HSE06 hybrid DFT run on monoclinic HfO2 [P21/c], interstitial Co, charge +2, spin 1/2, about Ci symmetry, nucleus: Co with 4 O at 1.87 to 1.89 Å and 2 Hf at 2.53 Å, part of the defect and with the most spin (remark: transition-metal guests' couplings missed their lab check; the orbital term is left out, and may be large) finished: ⁵⁹Co principal hyperfine coupling constant (smallest in magnitude) = -17.9 MHz, cobalt-59 hyperfine coupling tensor eigenvalue with the second-largest absolute value = 101 MHz, largest-magnitude principal value of the ⁵⁹Co hyperfine tensor = 538 MHz, core-polarization contribution to the isotropic hyperfine coupling of ⁵⁹Co = -244 MHz